DFT results

[HSE] TiV2Ga4 (I4/mmm, #139): compression modulus = 146 GPa
[r²SCAN] ordered Si0.75Ge0.25O2 (Pmmm, #47): lowest Γ-point phonon frequency excluding acoustic modes (imaginary reported as negative) = 203.2 cm⁻¹
[r²SCAN] Hg7Se6Te (R3m, #160), under 2 GPa pressure: (V − V_0)/V_0 = -3.697 %
[GGA-PBEsol] MgSn5 (P-6m2, #187): formation energy per atom = 0.0 eV per atom
[r2SCAN+D3(BJ)] GaAlInB2N5 (Cm, #8), -2.4% biaxial strain in (001), no Poisson relaxation: mean clamped-ion dielectric constant = 5.396, directionally averaged long-wavelength refractive index = 2.323
[r²SCAN] chalcostibite copper antimony disulfide, uniaxial strain ∥ [100]: +3.6%: strain energy = 8.115 meV/atom, axial stress under uniaxial loading (tensile positive) = 3.388 GPa
[HSE] NaCuHgSnSe4 (I-4, #82), -2.4% (110) biaxial strain: volume per atom = 27 Å³ per atom
[r²SCAN] CoNiP (P-62m, #189), lattice fixed to that of RhNiP: mean density of states in a window of roughly ±0.2 eV centred on E_F = 0.798 states/eV per atom, DOS spin polarization near E_F = -36.28 %, max. atomic spin moment m_s = 1.344 μ_B
[HSE] BAlNAs (R3m, #160): volume per atom = 12 Å³ per atom
[PET-MAD-S 1.6+D3(BJ) (machine-learned potential)] SbSF (Pnma, #62): volume per atom = 19 Å³ per atom
[PET-OMAD-S (machine-learned potential)] α-Ga2O3 (R-3c), +2% biaxial strain in the (10-10) plane: mean κ_lat (T = 300 K) = 10.01 W/(m K), lattice thermal conductivity perpendicular to the c axis at 300 K = 9.132 W/(m K), κ_L along the c axis at 300 K = 11.76 W/(m K), mean phonon thermal conductivity κ_ph at 300 K, excluding phonon-isotope scattering = 10.07 W/(m K); vs experimental value: unstrained Ga2O3 (β, C2/m): thermal conductivity 21 W/(m K)
[SevenNet-0 (machine-learned potential)] Ge2Sn5Si (Cmm2), +1.5% biaxial strain in the (001) plane: volume per atom = 33 Å³ per atom
[HSE] CsRbCd2P2 (P-3m1): calculated VBM–CBM gap = 0.9 eV
[HSE] RuGa3 (P42/mnm): calculated VBM–CBM gap = 0.8 eV
[GGA-PBEsol] LaPtIn3 (Fmm2, #42): volume per atom = 24 Å³ per atom
[WC] Nb2Mo3Si (Cmmm, #65): mean density of states in a window of roughly ±0.4 eV centred on E_F = 0.768 states/eV per atom
[GGA-PBEsol] Ti4TaV3Mn2 (Amm2) (remark: without LO-TO splitting): highest Γ-point phonon frequency = 309 cm⁻¹
[GGA-PBEsol] CGe3 (P-4m2): Debye characteristic temperature from elastic data = 433.0 K
[rev-vdW-DF2] L12 FePd3 (Pm-3m, #221), under 10 GPa pressure (remark: without LO-TO splitting): highest Γ-point phonon frequency = 244 cm⁻¹
[GGA-PBEsol] B2 IrAl (Pm-3m, #221), uniaxial strain ∥ [001]: -1.5% (remark: without LO-TO splitting): highest Γ-point phonon frequency = 298 cm⁻¹
[MGGAC] CsIrTe2 (R-3m, #166): hole effective mass (harmonic mean over directions) = 1.191 m_e
[vdW-DF2] La2ZrScGe2 (Immm, #71), under 4 GPa pressure: mean density of states in a window of roughly ±0.2 eV centred on E_F = 1.315 states/eV per atom
[r²SCAN] CdSb2 (I4_122, #98), -0.75% (110) biaxial strain (remark: without LO-TO splitting): highest Γ-point phonon frequency = 179 cm⁻¹
[GGA-PBEsol] BeCdSe2 (P-4m2, #115) (remark: without LO-TO splitting): highest Γ-point phonon frequency = 490 cm⁻¹
[GGA-PBEsol] Ti2N2O (Cmc2_1, #36) (remark: doubtful): hole effective mass (harmonic mean over directions) = 1.922 m_e
[HSE] PbIn2S2Te2 (R3m, #160) (remark: doubtful: it includes the strain energy of another functional's geometry): formation energy per atom = -0.4 eV per atom
[r2SCAN+rVV10] TaW2MoCo2 (Fmm2, #42): mean density of states in a window of roughly ±0.2 eV centred on E_F = 0.819 states/eV per atom
[r²SCAN] BaRh (P6_3/mmc, #194) (remark: without LO-TO splitting): highest Γ-point phonon frequency = 285 cm⁻¹
[GGA-PBEsol] GeHf2SiSb2 (P-4m2, #115): formation energy per atom = -0.6 eV per atom
[HSE] AcSBr (P4/nmm): formation energy per atom = -2.4 eV per atom
[evGW0@r2SCAN] Cd3Hg2S4Te (Imm2), -1.5% biaxial strain in the (100) plane: calculated direct gap E_g,dir = 0.747 eV
[GGA-PBEsol] Ti3Sn (Pm-3m, #221), +0.8% (001) biaxial strain: lowest Γ-point phonon frequency excluding acoustic modes (imaginary reported as negative) = 160.2 cm⁻¹